Computed values

Calculations on KNa2SbSeS3 in Cm with DFT-PBEsol (remark: without LO-TO splitting) yield a top optical phonon of 369 cm-1.
With DFT-PBEsol, we obtain for SrVNiAs<sub>2</sub> in No. 119 a density of states within about 0.2 eV of the Fermi level of 0.498 states/eV per atom, a spin polarisation near the Fermi level of 62.74 %, a shear modulus (Hill average) of 35.08 GPa, a Young's modulus (Hill average) of 90.93 GPa, an elastic constant C11 of 140.5 GPa and an elastic constant C12 of 51.57 GPa.
With DFT-r2SCAN, we obtain for Rb4SSe in P4/mmm a lattice constant a of 5.589 Å, a lattice constant c of 7.920 Å, a density of 3.040 g/cm³ and a mean distance to the nearest neighbour of 3.404 Å.
With DFT-PBEsol, we obtain for K<sub>3</sub>SeO<sub>4</sub>H in No. 215 a hole mass (harmonic mean over directions) of 1.838 m_e, a shear modulus (Hill average) of 14.28 GPa, a Young's modulus (Hill average) of 36.29 GPa, an elastic constant C11 of 41.00 GPa and an elastic constant C12 of 19.05 GPa.